Simulation summary

CaPdF4 (space group I4/mcm), Bi substituting for Ca, 1 in 4
functional: r2SCAN+rVV10
remark: doubtful
energy of substitution: 5.92 eV

tetragonal BaCa2Au2 (space group I4/mmm), substitutional Ga impurity at the Au site (Ga_Au), sublattice concentration 1/10
functional: GGA-PBEsol
energy of substitution: 0.87 eV

monoclinic Mg3Y2Si3N8 (space group Pm), substitutional Sn impurity at the Si site (Sn_Si) (site 2 of 2), sublattice concentration 1/6
functional: DFT-LDA
remark: doubtful: it includes the strain energy of another functional's geometry
energy of substitution: 3.80 eV

C15 UAl2, substitutional Sr impurity at the U site (Sr_U), sublattice concentration 1/8
functional: DFT-LDA
remark: doubtful: it includes the strain energy of another functional's geometry
energy of substitution: 0.06 eV

orthorhombic YWN2 (space group Pnma), substitutional O impurity at the N site (O_N) (next to 3 W and 3 Y), sublattice concentration 1/16
functional: r²SCAN
energy of substitution: -1.81 eV

trigonal Nb2C (space group P-3m1), substitutional Al impurity at the Nb site (Al_Nb), sublattice concentration 1/18
functional: HSE
energy of substitution: 1.43 eV

chalcopyrite CuBS2, substitutional Mn impurity at the Cu site (Mn_Cu), sublattice concentration 1/8
functional: GGA-PBEsol
energy of substitution: 1.17 eV

Sc2S3 (space group Fddd), Na substituting for Sc (site 1 of 2), 1 in 16
functional: GGA-PBEsol
remark: doubtful
energy of substitution: 5.45 eV

triclinic MgCd3Hg2Te6 (space group P1), substitutional Ga impurity at the Hg site (Ga_Hg) (site 1 of 2), sublattice concentration 1/4
functional: GGA-PBEsol
energy of substitution: 0.29 eV

B2 VRu (space group Pm-3m), substitutional Ir impurity at the vanadium site (Ir_V), sublattice concentration 1/16
functional: HSE
energy of substitution: -1.49 eV

rhombohedral Sc2BiS (space group R-3m), substitutional Se impurity at the S site (Se_S), sublattice concentration 1/7
functional: r²SCAN
energy of substitution: 0.46 eV

tetragonal Cr3MnGa2 (space group P4mm), substitutional Ge impurity at the Ga site (Ge_Ga) (next to 6 Cr, 4 Ga and 4 Mn), sublattice concentration 1/8
functional: GGA-PBEsol
energy of substitution: 0.09 eV

cubic Ti4Ni7Ge6 (space group Im-3m), substitutional Mn impurity at the Ni site (Mn_Ni) (6-fold site), sublattice concentration 1/14
functional: r²SCAN
energy of substitution: 0.26 eV

PtS (space group P42/mmc), In substituting for Pt, 1 in 16
functional: DFT-LDA
remark: doubtful: it includes the strain energy of another functional's geometry
energy of substitution: -0.07 eV

tetragonal LiCd2GaSe4 (space group I-4), substitutional Zn impurity at the Li site (Zn_Li), sublattice concentration 1/4
functional: HSE
energy of substitution: 2.23 eV

triclinic Sn2GeSi2 (space group P1), substitutional P impurity at the Sn site (P_Sn) (site 2 of 4), sublattice concentration 1/12
functional: DFT-LDA
remark: doubtful: it includes the strain energy of another functional's geometry
energy of substitution: 0.27 eV

Pd3ZnIn2 (space group P4/mmm), Pt substituting for Pd (next to 4 In, 6 Pd and 4 Zn), 1 in 12
functional: GGA-PBEsol
energy of substitution: 0.11 eV

monoclinic MgBeSe2 (space group Cm), substitutional Po impurity at the Se site (Po_Se) (next to 1 Be), sublattice concentration 1/24
functional: vdW-DF-cx
remark: doubtful: it includes the strain energy of another functional's geometry
energy of substitution: 1.86 eV

Ag3VTe4 (space group P-43m), As substituting for Te, 1 in 16
functional: r2SCAN+SOC
remark: doubtful: it includes the strain energy of another functional's geometry
energy of substitution: 0.82 eV

cubic TiIr7 (space group Fm-3m), substitutional Rh impurity at the Ir site (Rh_Ir) (next to 10 Ir and 2 Ti), sublattice concentration 1/28
functional: HSE
energy of substitution: -0.07 eV

V3Mo3Si2 (space group R32), Sb substituting for Si, 1 in 8
functional: r2SCAN+D3(BJ)
energy of substitution: 1.54 eV

monoclinic Rh2CuAl8 (space group C2/m), substitutional Ge impurity at the Al site (Ge_Al) (13-fold site), sublattice concentration 1/24
functional: HSE
remark: doubtful: it includes the strain energy of another functional's geometry
energy of substitution: 0.43 eV

orthorhombic Cu2CdSiSe4 (space group Pmn21), substitutional B impurity at the Si site (B_Si), sublattice concentration 1/4
functional: GGA-PBEsol
energy of substitution: 1.10 eV

PdAl2 (space group Fm-3m), Ru substituting for Pd, 1 in 16
functional: r²SCAN
remark: doubtful
energy of substitution: 1.02 eV